compound & space group & method & volume per atom [Å³/atom] \\
\hline
MgCd$_3$S$_2$Se$_2$ & R3m & PBEsol & 26 \\
MnAsSe & P21/c & PBEsol & 16 \\
Y3MgZnGa & Cm & SevenNet-l3i5 (machine-learned potential) & 24 \\
ordered In$_{0.5}$Ga$_{0.5}$S & P6$_3$mc & rev-vdW-DF2 & 24 \\
Sc3RhGaAl2Sn2 & Amm2 & PBEsol & 19 \\
MgGa$_2$Te$_4$ & I$\bar{4}$2m & r²SCAN & 32 \\
Y$_7$Ir$_2$Te$_2$ & Imm2 & r²SCAN & 27 \\
KVCl$_6$ & F$\bar{4}$3m & PET-OMat-S (machine-learned potential) & 31 \\